Calculated properties

Na3TaTe4 (P-43m) was studied in derived from HSE06, and from the study of doping limits (r2SCAN+rVV10, against HSE06's band edges), where its separation of the n-type and p-type Fermi-level pinning energies equals 1.51 eV. Within derived from HSE06, and from the study of doping limits (r2SCAN+rVV10, against HSE06's band edges), sulvanite-type NbCu3Se4 is found to have a separation of the n-type and p-type Fermi-level pinning energies of 2.02 eV. Within derived from HSE06, and from the study of doping limits (r2SCAN, against HSE06's band edges), trigonal Sr2H3Br (P-3m1) is found to have a separation of the n-type and p-type Fermi-level pinning energies of 1.39 eV.